Calculations on the (100) surface of BaAgBiS3 (P21/m) (8.2 Å film) with PET-OMAD-S+D3(BJ) (machine-learned potential) yield a surface energy of 0.81 J/m². Calculations on a neutral Rh-on-W antisite defect in Mg3WRh4 (I4/mmm) (32-atom supercell, referenced to the pure elements) with PET-OMAD-S (machine-learned potential) yield a formation energy of 1.03 eV. Calculations on CsZnAs (P-6m2) with PBEsol+D3 (remark: doubtful: the gap is so narrow that the bands may be inverted) yield a mean electron effective mass of 0.04 electron masses. Measurements on Cu2GeTe3 (phase not stated) find a formation enthalpy of -92 kJ/mol (298 K, EMF). With GAM, we obtain for Cu2GeTe3 (Imm2) (remark: doubtful: it includes the strain energy of another functional's geometry) a formation energy of 0.02 eV per atom.